Calculated properties

- elementary step Al(CH₃)₂ClF* + * → Al(CH₃)ClF* + CH₃* on Al-terminated Al₃Ti(110): rev-vdW-DF2 length of the breaking Al-C bond in the transition state 2.30 Å, imaginary frequency of the transition state (magnitude, rigid slab) 58 1/cm, total net Bader charge of the adsorbed species in the TS geometry -1.10 e, zero-point energy contribution to the forward activation barrier 0.00 eV
- reaction Al(N(CH3)2)(Cp)* → Al(N(CH3)2)* + (Cp)* on Al-terminated θ-CuAl2(001): rev-vdW-DF2 length of the breaking Al-C bond in the transition state 2.63 Å, imaginary frequency of the transition state (magnitude, rigid slab) 24 1/cm, total net Bader charge of the adsorbed species in the TS geometry -0.71 e, zero-point energy contribution to the forward activation barrier -0.03 eV
- reaction AlCpI* → AlI* + (Cp)* on Al-terminated γ-TiAl(110): rev-vdW-DF2 length of the breaking Al-C bond in the transition state 2.73 Å, imaginary frequency of the transition state (magnitude, rigid slab) 13 1/cm, total net Bader charge of the adsorbed species in the TS geometry -0.98 e, zero-point energy contribution to the forward activation barrier -0.02 eV
- reaction Al(CH2CHCH2)(N(CH3)2)* → Al(N(CH3)2)* + CH2CHCH2* on Al/Ni-terminated NiAl(110): rev-vdW-DF2 length of the breaking Al-C bond in the transition state 3.25 Å, imaginary frequency of the transition state (magnitude, rigid slab) 29 1/cm, total net Bader charge of the adsorbed species in the TS geometry 0.06 e, zero-point energy contribution to the forward activation barrier -0.05 eV
- elementary step Al(CH₃)₂Cl₂* + * → Al(CH₃)Cl₂* + CH₃* on Al-terminated RuAl(100): rev-vdW-DF2 length of the breaking Al-C bond in the transition state 3.68 Å, imaginary frequency of the transition state (magnitude, rigid slab) 194 1/cm, total net Bader charge of the adsorbed species in the TS geometry -1.21 e, zero-point energy contribution to the forward activation barrier -0.05 eV